Within GGA-PBEsol, tetragonal Ba<sub>2</sub>TiTaO<sub>6</sub> (barium titanium tantalum oxide) [P4/mmm] (-3% biaxial strain in the (110) plane) (remark: doubtful) is found to have an energy relative to the unstrained structure of 31.16 meV per atom.